Simulation summary

Crystal & Space group & Case & Functional & V/N [Å^3/atom] \\
\hline
orthorhombic Hf-Nb-Mo compound HfNb$_2$Mo & Cmmm & - & PBEsol & 17.8 \\
orthorhombic Al$_4$NP$_3$ & Amm2 & at 4 GPa & MACE-MPA-0 (machine-learned potential) & 17.1 \\